mcbirneyite (copper(II) orthovanadate) | r2SCAN meta-GGA | density: 4.50 g/cm³; vs measured: density = 4.5 g/cm³ (mcbirneyite, calculated from X-ray cell)
delafossite CuTaN2 (R-3m) | DFT (PBE) | calculated least direct gap: 0.83 eV
Co₂Hf₃W (No. 123) | r2SCAN meta-GGA | volume: 16.8 Å³/atom
BeCrO₂ (No. 131) | r2SCAN+U | largest atomic moment: 2.81 μB | magnetisation: 0.00 T | lead of parallel spins over the best other order: -419 meV per magnetic atom